Computed values

crystal & symmetry & case & functional & N(E) within ~0.4 eV of E_F [states/eV per atom] \\
\hline
YB6 (yttrium boride) & Pm-3m & W-on-Y substitution, substitution level 1/4 & HSE06 & 0.144 \\